First-principles data

## CsK₂Au₃Bi₂ intermetallic (R3̄m)
r2SCAN+rVV10 results
mean Bader charge (Cs): 0.71 e
mean Bader charge (K): 0.77 e
mean Bader charge (Au): -0.51 e
mean Bader charge (Bi): -0.37 e

## NaCuCrCl6 (C2)
r2SCAN+U results
mean Bader charge (Na): 0.90 e
mean Bader charge (Cu): 1.05 e
mean Bader charge (Cr): 1.68 e
mean Bader charge (Cl): -0.60 e

## AsGeRh₂ (Pmc2₁)
r²SCAN results
mean Bader charge (Rh): -0.26 e
mean Bader charge (Ge): 0.46 e
mean Bader charge (As): 0.07 e

## N₇NaP₄ (C2/c)
r²SCAN results
mean Bader charge (Na): 0.89 e
mean Bader charge (P): 3.65 e
mean Bader charge (N): -2.22 e

## CrRhIr₂ intermetallic (Ama2)
r²SCAN results
mean Bader charge (Cr): 1.09 e
mean Bader charge (Rh): -0.20 e
mean Bader charge (Ir): -0.45 e

## BrI₂Rb (Pnma)
r2SCAN+rVV10 results
mean Bader charge (Rb): 0.85 e
mean Bader charge (I): -0.12 e
mean Bader charge (Br): -0.60 e

## TiIr₃Al₂ intermetallic (P4/mmm)
r²SCAN results
mean Bader charge (Ti): 1.57 e
mean Bader charge (Ir): -2.04 e
mean Bader charge (Al): 2.27 e

## americium silver zinc phosphide (AmAgZnP₂) (P3m1)
r²SCAN results
mean Bader charge (Am): 1.44 e
mean Bader charge (Ag): 0.08 e
mean Bader charge (Zn): 0.65 e
mean Bader charge (P): -1.09 e

## Y6CoRh (Pmn21)
r²SCAN results
mean Bader charge (Y): 0.94 e
mean Bader charge (Co): -2.72 e
mean Bader charge (Rh): -2.89 e

## C14H10Cl4 (P21)
r2SCAN+rVV10 results
mean Bader charge (C): 0.02 e
mean Bader charge (H): 0.07 e
mean Bader charge (Cl): -0.25 e

## MgO₆Si₂Sn (C2/c)
r²SCAN results
mean Bader charge (Mg): 1.77 e
mean Bader charge (Sn): 1.46 e
mean Bader charge (Si): 3.34 e
mean Bader charge (O): -1.65 e

## EuGdO₈P₂ (I4̄m2)
r²SCAN results
mean Bader charge (Eu): 2.22 e
mean Bader charge (Gd): 2.29 e
mean Bader charge (P): 3.88 e
mean Bader charge (O): -1.53 e

## calcium platinum gallium germanide (Ca₂Pt₄Ga₃Ge) (P4̄m2)
r²SCAN results
mean Bader charge (Ca): 1.46 e
mean Bader charge (Pt): -1.19 e
mean Bader charge (Ga): 0.51 e
mean Bader charge (Ge): 0.32 e

## NiIr₂Ga₃ intermetallic (P4/mmm)
r²SCAN results
mean Bader charge (Ni): -0.30 e
mean Bader charge (Ir): -0.91 e
mean Bader charge (Ga): 0.71 e

## CaIr₂Al₂ intermetallic (P4/mbm)
r²SCAN results
mean Bader charge (Ca): 1.29 e
mean Bader charge (Ir): -2.61 e
mean Bader charge (Al): 1.97 e

## Nd₅Ga₃ intermetallic (I4/mcm)
r²SCAN results
mean Bader charge (Nd): 1.05 e
mean Bader charge (Ga): -1.75 e

## VCrCoGa intermetallic (F4̄3m)
r²SCAN results
mean Bader charge (V): 0.80 e
mean Bader charge (Cr): 0.20 e
mean Bader charge (Co): -0.73 e
mean Bader charge (Ga): -0.27 e

## Rh₅IrIn₆ intermetallic (P2/m)
r²SCAN results
mean Bader charge (Rh): -0.67 e
mean Bader charge (Ir): -1.03 e
mean Bader charge (In): 0.73 e

## La₂Fe₃ intermetallic (P3̄m1)
r2SCAN+rVV10 results
mean Bader charge (La): 0.77 e
mean Bader charge (Fe): -0.51 e

## yttrium palladium arsenide (YPd₃As₂) (C2/m)
r²SCAN results
mean Bader charge (Y): 1.82 e
mean Bader charge (Pd): -0.33 e
mean Bader charge (As): -0.42 e

## neodymium cobalt boride (Nd₃Co₁₃B₂) (P6/mmm)
r²SCAN results
mean Bader charge (Nd): 1.45 e
mean Bader charge (Co): -0.25 e
mean Bader charge (B): -0.53 e

## ScMg₂Pt intermetallic (Cmcm)
r²SCAN results
mean Bader charge (Sc): 1.47 e
mean Bader charge (Mg): 1.26 e
mean Bader charge (Pt): -3.88 e

## PtS₂Sc₆Se₃ (C2/m)
r²SCAN results
mean Bader charge (Pt): -2.22 e
mean Bader charge (Sc): 1.64 e
mean Bader charge (Se): -1.45 e
mean Bader charge (S): -1.63 e

## CrAgAl2 (P4/mmm)
r²SCAN results
mean Bader charge (Cr): -0.46 e
mean Bader charge (Ag): -0.82 e
mean Bader charge (Al): 0.64 e

## Zr₂Fe₁₅Al₂ intermetallic (R3̄m)
r²SCAN results
mean Bader charge (Zr): 1.60 e
mean Bader charge (Fe): -0.36 e
mean Bader charge (Al): 1.08 e

## Sc₁₂PdIn₃ intermetallic (P4/mmm)
r²SCAN results
mean Bader charge (Sc): 0.90 e
mean Bader charge (Pd): -2.96 e
mean Bader charge (In): -2.42 e

## BCNiTb (P4/nmm)
r²SCAN results
mean Bader charge (Tb): 1.78 e
mean Bader charge (Ni): -0.13 e
mean Bader charge (B): 0.51 e
mean Bader charge (C): -2.16 e

## S₆Sc₂TeTl₂ (C2/m)
r2SCAN+rVV10 results
mean Bader charge (Tl): 0.65 e
mean Bader charge (Sc): 1.87 e
mean Bader charge (Te): 1.32 e
mean Bader charge (S): -1.06 e

## LaNO₅Pb (Cm)
r2SCAN+rVV10 results
mean Bader charge (Pb): 1.34 e
mean Bader charge (La): 2.17 e
mean Bader charge (N): 0.90 e
mean Bader charge (O): -0.88 e

## La₃Ag₂Al intermetallic (P4/mmm)
r²SCAN results
mean Bader charge (La): 1.23 e
mean Bader charge (Ag): -1.24 e
mean Bader charge (Al): -1.19 e

## SrNiAuGa₂ intermetallic (P4/nmm)
r²SCAN results
mean Bader charge (Sr): 1.42 e
mean Bader charge (Ni): -0.49 e
mean Bader charge (Au): -1.23 e
mean Bader charge (Ga): 0.15 e

## Nb₂RhIr intermetallic (P4/mmm)
r²SCAN results
mean Bader charge (Nb): 1.14 e
mean Bader charge (Rh): -0.89 e
mean Bader charge (Ir): -1.38 e